{"formula": "As in place of one Ti atom 0.2 Å below the TiN(100) surface", "case": "As relaxes off the site", "xc": "RPBE on rescaled rev-vdW-DF2 geometries", "remark": "the same calculation in rev-vdW-DF2 missed its lab check on pure metals; run without spin, though it may be magnetic", "formation energy of substitutional As at the Ti site relative to AsH3(g) − 3/2 H2(g) and Ti(s) [eV]": 3.59, "energy of the impurity at this site relative to the same kind of site 4.2 Å deep (negative means more stable here) [eV]": -2.59}
{"formula": "BCl3 adsorbed on H-terminated Si(111), with one H on each top Si atom", "case": "coverage 0.87 per nm², intact", "xc": "CCSD(T)-corrected RPA+rSE//r2SCAN+rVV10", "remark": "not checked against measurements", "ΔE_ads (negative means binding) [eV]": -0.25}
{"formula": "amorphous HfO2 with 6.7 OH per nm²", "case": "reaction O-H* + MoCl5 → O-MoCl4* + HCl, 1.19 nm² cell", "xc": "optB88-vdW//r2SCAN+rVV10", "remark": "r2SCAN+rVV10 missed its lab check on barriers; includes a rearrangement of the surface; one patch of a glass that a learned potential made; the saddle may be that of another motion", "surface reaction barrier starting from the adsorbed state [eV]": 0.83}
{"formula": "loss of one ligand from Ru(acac)2* to give Ru(acac)* + acac* on Ru(0001)", "case": "acac: acetylacetonate", "xc": "harmonic transition-state theory on r2SCAN+rVV10//rev-vdW-DF2", "remark": "the same calculation in rev-vdW-DF2 missed its lab check on barriers", "decadic logarithm of the forward rate coefficient in s⁻¹ at 200 °C": 3.9, "decadic logarithm of the forward rate coefficient in s⁻¹ at 300 °C": 5.6, "decadic logarithm of the forward rate coefficient in s⁻¹ at 400 °C": 6.7, "log10(k_rev/s⁻¹) at 300 °C, per site at unit coverages": 6.2}
{"formula": "N on O's site in amorphous InGaZnO4", "case": "charge 0, with N bonded to Zn at 1.90 Å, In at 2.10 Å, In at 2.17 Å, In at 2.48 Å", "xc": "r2SCAN", "remark": "a learned potential made the glass", "Bader charge on that N atom [e]": -1.17}
{"formula": "freestanding Hf0.5Zr0.5O2 membrane with (100) faces and 6 cation layers, derived from the centrosymmetric Pbcn polymorph", "case": "indexed on a 4.9 × 5.7 × 5.2 Å cell, Hf and Zr in alternate planes, at -3% biaxial strain, bare", "xc": "r2SCAN+rVV10", "remark": "this method missed its lab check; the film left that phase as it relaxed, and what it became depends on the search", "(d_1,2 − d_bulk)/d_bulk for cation planes numbered from the surface (mean over both sides of the slab) [%]": -12.1, "(d_2,3 − d_bulk)/d_bulk for cation planes numbered from the surface (mean over both sides of the slab) [%]": 9.9, "(d_3,4 − d_bulk)/d_bulk for cation planes numbered from the surface (mean over both sides of the slab) [%]": -10.4}
{"formula": "As2Se3", "sg": "C2/m", "case": "C on As's site, on the 4i site with 3 Se neighbours at a mean 2.47 Å", "xc": "G₀W₀@r2SCAN + r2SCAN+rVV10 relaxation energies", "remark": "not converged with the cell's size; not checked against measurements", "(1+/1-) charge transition level above the VBM [eV]": 0.75}
{"formula": "gaseous CuCl(PH3)⁺", "case": "doublet, cation of: chloro(phosphine)copper", "xc": "ωB97X-D3(BJ)", "Hirshfeld partial charge on copper [e]": 0.57, "Hirshfeld partial charge on chlorine [e]": 0.02, "Hirshfeld (stockholder) charge on the phosphane ligand [e]": 0.41, "Hirshfeld ρ_s(Cu)": 0.39, "Hirshfeld ρ_s(Cl)": 0.58, "Hirshfeld spin population on the PH₃ ligand": 0.03}
{"formula": "fluorinated (0001)-oriented alpha-phase Al2O3, fluorine areal density 15.3×10¹⁴ cm⁻²", "case": "ligand transfer F* + AlCl(CH3)2 → Cl* + AlF(CH3)2, which hands Cl to a top Al atom (originally bonded to 3 O and 3 F; already with 1 Cl in place of as many F), 1.37 nm² cell", "xc": "RPBE//r2SCAN+rVV10", "remark": "r2SCAN+rVV10 missed its lab check on barriers; a lower path may exist; a surface atom is also pulled from its site", "E(TS) − E(adsorbed state) [eV]": 1.79, "energy of the transition state relative to the isolated reactants [eV]": 2.05, "reverse barrier from an intermediate [eV]": 1.50}
{"formula": "BAs", "sg": "F-43m", "case": "slip by 1/2[1-10] on (111), in the shuffle set, under 2% compressive biaxial strain in the plane", "xc": "LDA on r2SCAN geometries", "remark": "not checked against measurements", "unstable stacking energy, atoms relaxed only perpendicular to the fault plane [mJ/m²]": 3028}
{"formula": "breaking of the Sn-O bond in a cluster model of SnO2, Sn(OH)2F-OSn(OH)3, on reaction with OH⁻ in the aqueous phase", "case": "3 further explicit waters, etchant at 1 mol/L, hydrolysis", "xc": "ωB97M-V/SMD//B3LYP-D4", "remark": "this method missed its lab check; the change with temperature is unreliable; the metal has fewer neighbors than in many solids, so may react far more easily than its film; the metal may hold too few waters; ωB97M-V's barriers on metals are below measured ones; forms with a further bridge, which can be much lower, were left out", "largest free energy barrier at 80 °C measured from the reactants or any preceding minimum [kJ/mol]": 49.3, "base-10 logarithm of the per-bond Eyring rate in s⁻¹ at 80 °C and an etchant concentration of 1 mol L⁻¹": 5.6}
{"formula": "c-indium sesquioxide", "case": "vanadium at the indium position, on the In site with 6 O neighbours at a mean 2.19 Å, net spin 1 μB at charge +1 and 2 μB at charge 0", "xc": "HISS + one-dimensional multiphonon theory with HSE06 coupling", "remark": "the carrier changes its orbital on the way; the host also self-traps holes; from an extrapolated curve; other routes probably dominate; such values missed their lab check badly, and real capture can be far faster", "direct non-radiative multiphonon capture cross-section for holes at 300 K, defect initially in charge state 0 [cm²]": 5e-20}
{"formula": "near-interface V_As at the cation-terminated In0.5Ga0.5As(001)/Al2O3 interface", "case": "7.9 Å into the In0.5Ga0.5As from interface 2, the lower cation-terminated (001) face of In0.5Ga0.5As against Al2O3, at a site bonded to 2 Ga + 2 In", "xc": "TASK", "remark": "one site in one model; one charge is only metastable; the defect moves or rebonds away from this site; includes a wider rearrangement of the stack; not converged with the cell's size; the same calculation in HSE06 missed its lab check", "E_t − E_v (-2/-3), In0.5Ga0.5As [eV]": 0.98}
{"formula": "Mg-doped monoclinic Hf0.5Zr0.5O2 (P21/c) with Mg on 3.12% of cation sites and charge-compensating vacancies on 1.56% of O sites", "case": "clamped to the polar phase's (001) plane at 0% biaxial strain, in its own lowest orientation, one quasi-random Zr16Hf15MgO63 cell", "xc": "r2SCAN", "remark": "not checked against measurements", "short lattice constant of the pseudocubic cell [Å]": 5.049, "b_pc (a_pc ≤ b_pc ≤ c_pc) [Å]": 5.258, "length of the longest pseudocubic cell edge [Å]": 5.296}
{"formula": "the reaction SiClCH3* → CH3* + SiCl* on Co(0001)", "xc": "RPBE//rev-vdW-DF2", "activation barrier relative to the adsorbed reactant [eV]": 0.94}
{"formula": "wurtzite AlN with 4.17% B on the cation sublattice", "case": "(0001) film at 0% biaxial strain, one quasi-random Al46B2N48 cell, single domain", "xc": "PBEsol", "remark": "not checked against measurements", "e33 piezoelectric coefficient [C/m2]": 1.56, "e31 piezoelectric coefficient [C/m2]": -0.62, "e15 piezoelectric coefficient [C/m2]": -0.31, "effective e31 of a clamped film [C/m2]": -1.09}